Computed values

With r²SCAN, we obtain for the (100) facet of Ga3 Re1 in #136 (d_slab = 9.7 Å) (remark: doubtful: it includes the strain energy of another functional's geometry) an E_surf of 1.8 J m⁻².